Compound  Symmetry  Functional  Remark  Heat of formation [eV/atom]
Ga2MgO4  R3m, rhombohedral  r2SCAN meta-GGA  doubtful: it includes the strain energy of another functional's geometry  -2.4
B3InN6Sc2  Amm2, orthorhombic  PET-MAD-S 1.6 (machine-learned potential)  -  -0.3
L12 Rh3V  -  PBEsol+SOC  doubtful: it includes the strain energy of another functional's geometry  -0.4
Al2BN4Sc  Cm, monoclinic  optB88-vdW  doubtful: it includes the strain energy of another functional's geometry  -1.4